ruthenium aluminide in Pm-3m, #221, Mg randomly substituted for Ru, 11.8 per 100 lattice sites, or 24% of the Ru sites by DFT (PBEsol) -> ρ 6.54 g/cc, volume change relative to the perfect crystal with the same number of lattice sites (uncertainty at least 0.5 percentage points) 5.9 %
polar orthorhombic (Pca21) Hf0.25Zr0.75O2 with La on 6.25% of the cation sites and compensating vacancies on 1.56% of the O sites, stress-free, one quasi-random Zr23Hf7La2O63 cell by r2SCAN+rVV10 -> mass density 6.995 g/cc, effective polar-mode frequency 294 cm^-1
solid Pt(cod)(C4F9)2 (C4F9 has SMILES F[C-](F)C(F)(F)C(F)(F)C(F)(F)F), molecular crystal, space group P-1, 4 formula units per primitive cell by rev-vdW-DF2 -> ρ 2.440 g/cc
polar Pca2₁ ZrO2 with cation-site fractions of 3.12% Ca and 3.12% W, stress-free, one quasi-random Zr30CaWO64 cell by r2SCAN+rVV10 -> mass density 6.085 g/cc, effective polar-mode frequency 300 cm^-1
monoclinic (P21/c) HfO2 with Mg on 3.12% of the cation sites, compensating vacancies on 1.56% of the O sites and uncompensated vacancies on 1.56% of the O sites, stress-free, one quasi-random Hf31MgO62 cell by r2SCAN+rVV10 -> mass density 9.955 g/cc, effective polar-mode frequency 348 cm^-1
Hf0.5Zr0.5O2 (polar orthorhombic Pca2₁) doped with Pr on 18.8% of the cation sublattice and charge-balanced by vacancies on 4.69% of O sites, stress-free, one quasi-random Hf13Zr13Pr6O61 cell by r2SCAN+rVV10 (remark: the polar phase is strongly distorted) -> mass density 7.867 g/cc, effective polar-mode frequency 265 cm^-1
amorphous ternary In-Si-O oxide, In:Si = 5:1 by atom count by r2SCAN meta-GGA (remark: a learned potential made the glass; this method missed its lab check) -> density 6.14 g/cm³
copper in Fm-3m, #225, Zn randomly substituted for Cu, 5.8 per 100 lattice sites by DFT (PBEsol) -> ρ 9.26 g/cc, volume change relative to the perfect crystal with the same number of lattice sites (uncertainty at least 0.5 percentage points) 1.4 %
Sc2Al in P63/mmc, #194, randomly distributed Al vacancies, 5.9 per 100 lattice sites, or 18% of the Al sites by DFT (PBEsol) (remark: many defects may have changed form on relaxing) -> ρ 3.07 g/cc, volume change relative to the perfect crystal with the same number of lattice sites (uncertainty at least 0.5 percentage points) -2.3 %
polar Pca2₁ HfO2 with cation-site fractions of 12.5% Sc and 6.25% W, stress-free, one quasi-random Hf26Sc4W2O64 cell by r2SCAN+rVV10 -> mass density 9.786 g/cc, effective polar-mode frequency 306 cm^-1
copper dialuminide in I4/mcm, #140, Nb randomly substituted for Al, 2.9 per 100 lattice sites, or 4% of the Al sites by DFT (PBEsol) (remark: many defects may have changed form on relaxing) -> ρ 4.71 g/cc, volume change relative to the perfect crystal with the same number of lattice sites (uncertainty at least 0.5 percentage points) 0.0 %
HfO2 (polar orthorhombic Pca2₁) doped with Ho on 6.25% of the cation sublattice and charge-balanced by vacancies on 1.56% of O sites, stress-free, one quasi-random Hf30Ho2O63 cell by r2SCAN+rVV10 -> mass density 10.374 g/cc, effective polar-mode frequency 305 cm^-1